When NbW3C4 (space group Fmm2) is calculated with DFT-PBEsol, the polycrystalline longitudinal sound velocity is 7.155 km/s, the aggregate shear-wave velocity VS is 4.228 km/s and the Debye temperature from elastic constants is 636.4 K.
When ScZr3S (space group Pm-3m) is calculated with MACE-MPA-0 (machine-learned potential), the polycrystalline longitudinal sound velocity is 5.512 km/s, the aggregate shear-wave velocity VS is 2.826 km/s and the Debye temperature from elastic constants is 329.0 K.
When TiMnCoGe (space group F-43m) is calculated with SevenNet-0 (machine-learned potential), the polycrystalline longitudinal sound velocity is 5.225 km/s, the aggregate shear-wave velocity VS is 2.146 km/s and the Debye temperature from elastic constants is 310.8 K.
When MgCdZnSe2S (space group C2) is calculated with DFT-PBEsol, the polycrystalline longitudinal sound velocity is 4.302 km/s, the aggregate shear-wave velocity VS is 2.051 km/s and the Debye temperature from elastic constants is 237.1 K.
When K2TeI3Br (space group Fmm2) is calculated with DFT-PBEsol, the polycrystalline longitudinal sound velocity is 2.041 km/s, the aggregate shear-wave velocity VS is 1.125 km/s and the Debye temperature from elastic constants is 108.3 K.
We ran DFT (r2SCAN) on NaCl-type CaSe and found that its polycrystalline longitudinal sound velocity is 5.160 km/s, its aggregate shear-wave velocity VS is 3.097 km/s and its Debye temperature from elastic constants is 343.3 K.
We ran DFT-PBEsol on MgTl2SiTe3Se (space group Cm) and found that its polycrystalline longitudinal sound velocity is 2.582 km/s, its aggregate shear-wave velocity VS is 1.422 km/s and its Debye temperature from elastic constants is 153.2 K.
We ran DFT-PBEsol on ZrRu2SiGe (space group I4mm) and found that its polycrystalline longitudinal sound velocity is 5.888 km/s, its aggregate shear-wave velocity VS is 2.928 km/s and its Debye temperature from elastic constants is 389.7 K.